At the DFT (r2SCAN) level, NbCoRhGa in F-43m shows a calculated whole band gap of the insulating spin of 0.68 eV.

At the DFT (r2SCAN) level, VRh2Pd in P4/mmm shows a field gradient Vzz (V) of -0.22 ×10²¹ V/m², a field gradient's asymmetry (V) of 0.00, a quadrupole coupling size (V) of 0.280 MHz, a highest NQR line (V) of 0.060 MHz, a field gradient Vzz (Rh) of -2.89 ×10²¹ V/m² and a field gradient's asymmetry (Rh) of 0.53.

According to hybrid DFT (HSE06), Rb2LaCeO4 in P2/m has a calculated least direct gap of 2.46 eV.

According to r2SCAN+rVV10, RbCeTeCl2 in Cmcm has a volume of 36 Å³ per atom.

At the DFT (r2SCAN) level, YNiP in P-6m2 shows an elastic constant (C11) of 257 GPa, an elastic constant (C12) of 107 GPa, an elastic constant (C13) of 78.3 GPa, an elastic constant (C33) of 179 GPa and an elastic constant (C44) of 71.6 GPa.

At the DFT (r2SCAN) level, the 151Eu Mössbauer spectrum of europium hexaboride in Pm-3m shows an isomer shift against EuF3 (Eu) of -11.4 mm/s and a quadrupole coupling (Eu) of -0.07 mm/s.

At the DFT (r2SCAN) level, TlInF6 in P-31c shows a distance to the next valence band of 0.00 eV.

According to r2SCAN+rVV10, Ba6PTe2Br3 in C2/m has a field gradient Vzz (P) of 0.84 ×10²¹ V/m², a field gradient's asymmetry (P) of 0.11, a field gradient Vzz (Te) of 3.48 ×10²¹ V/m² and a field gradient's asymmetry (Te) of 0.05.